{"formula": "V_O near the a-Al2O3/a-SiO2 interface", "case": "interface 2, depth 0.5 Å into a-Al2O3, 3 aluminum neighbors", "xc": "HSE06 hybrid DFT", "remark": "one site in one model; a metastable level; includes a wider rearrangement of the stack; not converged with the cell's size; a lower structure may be missing; this method missed its lab check", "transition level above valence band of amorphous Al2O3 (+2/+1) [eV]": 3.93, "transition level below conduction band of amorphous Al2O3 (+2/+1) [eV]": 1.51, "transition level above valence band of amorphous SiO2 (+2/+1) [eV]": 4.41, "transition level below conduction band of amorphous SiO2 (+2/+1) [eV]": 3.06}
{"formula": "Ga vacancy near the interface of Al2O3 on GaN(0001)", "case": "6.1 Å into the GaN from interface 1 (Ga-face (0001) GaN against Al2O3), site bonded to 4 N", "xc": "HSE06 hybrid DFT", "remark": "one site in one model; this method missed its lab check", "transition level above valence band of amorphous Al2O3 (-1/-2) [eV]": 2.21, "transition level below conduction band of amorphous Al2O3 (-1/-2) [eV]": 3.23, "transition level above valence band of GaN (-2/-3) [eV]": 2.23, "transition level below conduction band of GaN (-2/-3) [eV]": 0.98, "transition level above valence band of amorphous Al2O3 (-2/-3) [eV]": 2.60, "transition level below conduction band of amorphous Al2O3 (-2/-3) [eV]": 2.84}
{"formula": "near-interface As vacancy at Al2O3 on cation-terminated In0.5Ga0.5As(001)", "case": "in In0.5Ga0.5As, 7.9 Å from Al2O3/In0.5Ga0.5As interface 2, lower cation-terminated In0.5Ga0.5As(001) face, site coordinated by 2 Ga and 2 In", "xc": "HSE06 hybrid DFT", "remark": "one site in one model; one charge is only metastable; this method missed its lab check", "transition level above valence band of amorphous Al2O3 (+3/+1) [eV]": 1.57, "transition level below conduction band of amorphous Al2O3 (+3/+1) [eV]": 3.86, "transition level above valence band of In0.5Ga0.5As (+2/+1) [eV]": -0.60, "transition level below conduction band of In0.5Ga0.5As (+2/+1) [eV]": 1.11, "transition level above valence band of amorphous Al2O3 (+2/+1) [eV]": 1.29, "transition level below conduction band of amorphous Al2O3 (+2/+1) [eV]": 4.15}
{"formula": "an N vacancy near the interface of Al2O3 on Al0.25Ga0.75N(0001)", "case": "6.1 Å into the Al0.25Ga0.75N from interface 2, the N face, (000-1), of Al0.25Ga0.75N against Al2O3, at a site bonded to 1 Al + 3 Ga", "xc": "HSE06 hybrid DFT", "remark": "one site in one model; this method missed its lab check", "transition level above valence band of amorphous Al2O3 (+1/0) [eV]": 4.37, "transition level below conduction band of amorphous Al2O3 (+1/0) [eV]": 1.06, "transition level above valence band of Al0.25Ga0.75N (0/-1) [eV]": 3.53, "transition level below conduction band of Al0.25Ga0.75N (0/-1) [eV]": 0.18, "transition level above valence band of amorphous Al2O3 (0/-1) [eV]": 4.58, "transition level below conduction band of amorphous Al2O3 (0/-1) [eV]": 0.85}
{"formula": "S vacancy in the near-interface region of amorphous Al2O3 on a single MoS2 layer", "case": "1.5 Å inside the 1L-MoS2 from interface 2, site with 3 bonds to Mo", "xc": "HSE06+D3(BJ)", "remark": "one site in one model; a nearby site is lower; a lower state of another sort isn't counted; a broken-symmetry spin state; this method missed its lab check", "transition level above valence band of amorphous Al2O3 (-1/-2) [eV]": 3.23, "transition level below conduction band of amorphous Al2O3 (-1/-2) [eV]": 2.21}
{"formula": "V_O near the a-Al2O3/a-InGa3Zn2O8 interface", "case": "interface 1, depth 3.0 Å into a-Al2O3, 3 aluminum neighbors", "xc": "HSE06 hybrid DFT", "remark": "one site in one model; one charge is only metastable; a nearby site is lower; a lower state of another sort isn't counted; a lower structure may be missing; this method missed its lab check", "transition level above valence band of amorphous Al2O3 (+2/0) [eV]": 2.58, "transition level below conduction band of amorphous Al2O3 (+2/0) [eV]": 2.86}
{"formula": "O vacancy near the interface of amorphous Al2O3 on the (001) surface of bixbyite In2O3", "case": "2.4 Å into the bixbyite In2O3 from interface 1, at a site bonded to 4 In", "xc": "HSE06 hybrid DFT", "remark": "one site in one model; one charge is only metastable; this method missed its lab check", "transition level above valence band of amorphous Al2O3 (+2/0) [eV]": 2.92, "transition level below conduction band of amorphous Al2O3 (+2/0) [eV]": 2.52, "transition level above valence band of bixbyite In2O3 (+1/0) [eV]": 2.68, "transition level below conduction band of bixbyite In2O3 (+1/0) [eV]": -0.08, "transition level above valence band of amorphous Al2O3 (+1/0) [eV]": 2.83, "transition level below conduction band of amorphous Al2O3 (+1/0) [eV]": 2.61}
{"formula": "Si DB backed by three C atoms near the 4H-SiC(0001)/Al2O3 interface", "case": "at a depth of 0.9 Å in 4H-SiC, measured from interface 1 between its Si face (0001) and Al2O3", "xc": "HSE06 hybrid DFT", "remark": "one site in one model; this method failed its lab check", "transition level above valence band of amorphous Al2O3 (0/-1) [eV]": 4.14, "transition level below conduction band of amorphous Al2O3 (0/-1) [eV]": 1.29}
{"formula": "V_O near the a-Al2O3/a-InGaZn4O7 interface", "case": "interface 2, depth 5.1 Å into a-Al2O3, 3 aluminum neighbors", "xc": "HSE06 hybrid DFT", "remark": "one site in one model; one charge is only metastable; a lower structure may be missing; this method missed its lab check", "transition level above valence band of amorphous Al2O3 (+2/0) [eV]": 3.80, "transition level below conduction band of amorphous Al2O3 (+2/0) [eV]": 1.64}
{"formula": "an O vacancy near the interface of amorphous Al2O3 on amorphous InGaZnO4", "case": "2.0 Å into the amorphous Al2O3 from interface 2, at a site bonded to 2 Al", "xc": "HSE06 hybrid DFT", "remark": "one site in one model; one charge is only metastable; not converged with the cell's size; a lower structure may be missing; this method missed its lab check", "transition level above valence band of amorphous Al2O3 (+2/0) [eV]": 3.65, "transition level below conduction band of amorphous Al2O3 (+2/0) [eV]": 1.79}